According to r2SCAN+rVV10, a C atom (bonded to 2 H, C and S) of intact adsorbed HexSH on bare Mo(110) surface (θ = 0.89 nm⁻²) (remark: at best metastable, as a reacted form is lower) has a shortest C-H bond distance of 1.09 angstrom, a d_max(C–H) of 1.10 angstrom, a r(C-C) of 1.52 angstrom, a bond length d(C-S) of 1.85 angstrom and a vertical offset Δz from the highest non-H atom of the pre-adsorption surface of 3.4 angstrom.
According to r2SCAN+rVV10, a C atom (bonded to 2 H, C and Al, and to Hf of the surface) of intact adsorbed AlEt3 on hydroxylated (-111) surface of monoclinic HfO2 with 2.3 terminal and 2.3 bridging OH groups per nm² (θ = 0.76 nm⁻²) (remark: a bond of the surface opens) has a shortest C-H bond distance of 1.10 angstrom, a d_max(C–H) of 1.11 angstrom, a r(C-C) of 1.54 angstrom, a bond length d(C-Al) of 2.09 angstrom, a C(adsorbate)-Hf(surface) bond distance of 2.60 angstrom and a vertical offset Δz from the highest non-H atom of the pre-adsorption surface of 0.9 angstrom.